| compound | symmetry | case | theory | ⟨vF⟩ [×10⁵ m/s] |
|---|---|---|---|---|
| YNiB4 | I4/mmm | r2SCAN-optimized geometry | r²SCAN | 3.51 |